With SevenNet-0 (machine-learned potential), we obtain for tetragonal Au1 Ga1 Se2 in P42/m, no. 84 a stiffness matrix element C11 of 6.95 GPa, a stiffness matrix element C12 of -2.64 GPa, a stiffness matrix element C13 of 1.76 GPa, a stiffness matrix element C33 of 31.97 GPa and a stiffness matrix element C44 of 1.61 GPa.